Computed values

According to PBEsol, the (0001) surface plane of rhombohedral Ta$_2$WCo$_9$ (R$\bar{3}$m, #166) (12.3 Å thick film) has a work function of 5.05 eV. At the PET-MAD-S 1.6 (machine-learned potential) level, Na2AgAs (Cmcm) shows an energy of formation of -0.48 eV per atom.